DFT results

Crystal & Symmetry & Method & Lowest optical phonon frequency at Γ [1/cm] & top of the phonon spectrum at Γ with the LO–TO correction applied [1/cm] \\
\hline
RbB$_{2}$F$_{7}$ & No. 1 & r2SCAN+rVV10 & 27 & 1311 \\